We ran DD-RSH-CAM on a H interstitial in monazite-type lanthanum vanadate and found that its (1+/0) CTL above the VBM is 3.72 eV and its (1+/0) CTL below the CBM is 2.97 eV. When a H interstitial in strontium peroxide (SrO₂) (space group C2/c) is calculated with r2SCAN with HSE06 band edges, the (0/1-) CTL above the VBM is 1.70 eV and the (0/1-) CTL below the CBM is 3.48 eV. We ran hybrid DFT (HSE06) on S vacancy in Zn2OS (space group I-42d) (remark: further charges may be stable) and found that its (2+/0) CTL above the VBM is 1.87 eV and its (2+/0) CTL below the CBM is 0.69 eV. When a Sc substitutional on C in 4H-silicon carbide (Wyckoff site 2b, x = 1/3, y = 2/3, z = 0.44) is calculated with hybrid DFT (HSE06) (remark: further charges may be stable), the (3+/2+) CTL above the VBM is 0.51 eV, the (3+/2+) CTL below the CBM is 2.63 eV, the (2+/1+) CTL above the VBM is 0.98 eV, the (2+/1+) CTL below the CBM is 2.16 eV, the (1+/0) CTL above the VBM is 2.75 eV and the (1+/0) CTL below the CBM is 0.40 eV.